Within r2SCAN meta-GGA, BaMn2BiAs in I4mm (remark: not the ground state; doubtful: it relaxed to a cell whose proportions differ from the given one's by over 8%; without LO-TO splitting) is found to have a highest-frequency Γ mode without LO–TO splitting of 199 1/cm.
GaMg₂PN₄ in Pmn2₁, #31 (-0.8% (001) biaxial strain) was studied in r2SCAN meta-GGA (remark: without LO-TO splitting), where its highest-frequency Γ mode without LO–TO splitting equals 940 1/cm.
Within PET-MAD-S 1.6 (machine-learned potential), InZn₂MgCa in I-4m2, #119 (remark: without LO-TO splitting) is found to have a highest-frequency Γ mode without LO–TO splitting of 241 1/cm.
Within r2SCAN meta-GGA, CoNiAgIr in Pmm2 (+0.5% uniaxial strain along [010]) (remark: without LO-TO splitting) is found to have a highest-frequency Γ mode without LO–TO splitting of 241 1/cm.
MoZrSi in P-62m, #189 was studied in MACE-MPA-0 (machine-learned potential) (remark: without LO-TO splitting), where its highest-frequency Γ mode without LO–TO splitting equals 420 1/cm.
Within SevenNet-l3i5 (machine-learned potential), K₂CsOCl in P4/mbm, #127 (remark: without LO-TO splitting) is found to have a highest-frequency Γ mode without LO–TO splitting of 277 1/cm.
Mn₃Si (trimanganese silicide) in Fm-3m, #225 was studied in HISS (remark: doubtful; without LO-TO splitting), where its highest-frequency Γ mode without LO–TO splitting equals 247 1/cm.
V3WGa2C2 in P3m1 was studied in PET-OMat-S (machine-learned potential) (remark: without LO-TO splitting), where its highest-frequency Γ mode without LO–TO splitting equals 673 1/cm.
Within DFT (PBEsol), MoBiN₃ in Pmc2₁, #26 (remark: without LO-TO splitting) is found to have a highest-frequency Γ mode without LO–TO splitting of 899 1/cm.
In4P2AsSb in P3m1 (-3% biaxial strain in the (0001) plane, other dimensions held) was studied in PET-OMAD-S (machine-learned potential) (remark: without LO-TO splitting), where its highest-frequency Γ mode without LO–TO splitting equals 332 1/cm.
Hg₃CdMgS₅ in R3m, #160 was studied in HSE06 hybrid DFT (remark: without LO-TO splitting), where its highest-frequency Γ mode without LO–TO splitting equals 362 1/cm.
Within PET-OMAD-S (machine-learned potential), Ga₅N₃PAs in Imm2, #44 (remark: without LO-TO splitting) is found to have a highest-frequency Γ mode without LO–TO splitting of 562 1/cm.
FeCe₂KO₆ in R-3, #148 was studied in DFT (PBEsol) (remark: without LO-TO splitting), where its highest-frequency Γ mode without LO–TO splitting equals 569 1/cm.
Within EAM (force field), Al (aluminum) in P6/mmm, #191 (remark: without LO-TO splitting) is found to have a highest-frequency Γ mode without LO–TO splitting of 240 1/cm.
Nb10CoRh in C2/m was studied in PET-OMat-S (machine-learned potential) (remark: without LO-TO splitting), where its highest-frequency Γ mode without LO–TO splitting equals 239 1/cm.
Within DFT-LDA, BiNiLa in F-43m, #216 (sheared by +1.2% between the [001] and [110] axes) (remark: without LO-TO splitting) is found to have a highest-frequency Γ mode without LO–TO splitting of 150 1/cm.